Calculations on the reaction Na-O + NH3 → Na-NH2 + H-O of one molecule with one Na-O bond in amorphous Na2Si2O5 (at one 2.27 Å bond picked for a low transition state, with the attacked Na bonded to 4 O, and the leaving O to 1 Si and 3 Na at angles of 88°, 120° and 139° to the bond, with the molecule beside it, before it reacts) with r2SCAN+rVV10 (remark: a learned potential made the glass; other bonds change too) yield a Bader charge on Na at the site of attack of 0.88 e, a net atomic charge of the leaving O from Bader analysis of -1.60 e, a Bader charge of the nitrogen from the molecule of -1.40 e and a Bader charge on the transferred H atom of 0.49 e.